{"formula": "Nb3SeI6Cl", "sg": "P3m1", "xc": "r2SCAN+rVV10", "mean Bader charge (Nb) [e]": 1.35, "mean Bader charge (Se) [e]": -0.76, "mean Bader charge (I) [e]": -0.43, "mean Bader charge (Cl) [e]": -0.71}
{"formula": "Ca6Bi3P", "sg": "C2/m", "xc": "r2SCAN+rVV10", "mean Bader charge (Ca) [e]": 1.40, "mean Bader charge (Bi) [e]": -2.07, "mean Bader charge (P) [e]": -2.20}
{"formula": "C12H11BrN2O2S", "sg": "P-1", "xc": "r2SCAN+rVV10", "mean Bader charge (C) [e]": 0.21, "mean Bader charge (H) [e]": 0.26, "mean Bader charge (O) [e]": -1.23, "mean Bader charge (N) [e]": -1.35, "mean Bader charge (S) [e]": 0.46, "mean Bader charge (Br) [e]": -0.73}
{"formula": "Ba2Co2ClF7", "sg": "P21/m", "xc": "r2SCAN+U", "mean Bader charge (Ba) [e]": 1.74, "mean Bader charge (Co) [e]": 1.50, "mean Bader charge (Cl) [e]": -0.75, "mean Bader charge (F) [e]": -0.82}
{"formula": "TlCdMnBr5", "sg": "C2/c", "xc": "r2SCAN+U+rVV10", "mean Bader charge (Tl) [e]": 0.73, "mean Bader charge (Cd) [e]": 1.10, "mean Bader charge (Mn) [e]": 1.31, "mean Bader charge (Br) [e]": -0.63}
{"formula": "La4RhPSe2", "sg": "P2/m", "xc": "r2SCAN+rVV10", "mean Bader charge (La) [e]": 1.58, "mean Bader charge (Rh) [e]": -1.74, "mean Bader charge (P) [e]": -1.81, "mean Bader charge (Se) [e]": -1.39}
{"formula": "La2RhBi4", "sg": "P-4m2", "xc": "r2SCAN+rVV10", "mean Bader charge (La) [e]": 1.50, "mean Bader charge (Rh) [e]": -0.90, "mean Bader charge (Bi) [e]": -0.52}
{"formula": "Cu2FeGeSe4", "sg": "I-42m", "xc": "r²SCAN", "mean Bader charge (Cu) [e]": 0.43, "mean Bader charge (Fe) [e]": 0.93, "mean Bader charge (Ge) [e]": 0.94, "mean Bader charge (Se) [e]": -0.68}
{"formula": "BaSrGaSi", "sg": "Amm2", "xc": "r²SCAN", "mean Bader charge (Ba) [e]": 1.14, "mean Bader charge (Sr) [e]": 1.31, "mean Bader charge (Ga) [e]": -1.03, "mean Bader charge (Si) [e]": -1.42}
{"formula": "TiO", "sg": "Pm", "xc": "r2SCAN+U", "mean Bader charge (Ti) [e]": 1.41, "mean Bader charge (O) [e]": -1.41}
{"formula": "Pt2AgIn2", "sg": "P4/mbm", "xc": "r²SCAN", "mean Bader charge (Pt) [e]": -0.91, "mean Bader charge (Ag) [e]": 0.08, "mean Bader charge (In) [e]": 0.87}
{"formula": "Rb4HgF6", "sg": "R-3c", "xc": "r²SCAN", "mean Bader charge (Rb) [e]": 0.90, "mean Bader charge (Hg) [e]": 1.23, "mean Bader charge (F) [e]": -0.80}
{"formula": "SrP3", "sg": "C2/m", "xc": "r²SCAN", "mean Bader charge (Sr) [e]": 1.47, "mean Bader charge (P) [e]": -0.49}
{"formula": "MgNbRu2", "sg": "P4/mmm", "xc": "r²SCAN", "mean Bader charge (Mg) [e]": 1.58, "mean Bader charge (Nb) [e]": 1.25, "mean Bader charge (Ru) [e]": -1.41}
{"formula": "LaCuAl2", "sg": "Cmcm", "xc": "r²SCAN", "mean Bader charge (La) [e]": 1.40, "mean Bader charge (Cu) [e]": -2.01, "mean Bader charge (Al) [e]": 0.30}
{"formula": "Mg2Cu7Al12", "sg": "P-6", "xc": "r²SCAN", "mean Bader charge (Mg) [e]": 1.59, "mean Bader charge (Cu) [e]": -2.46, "mean Bader charge (Al) [e]": 1.17}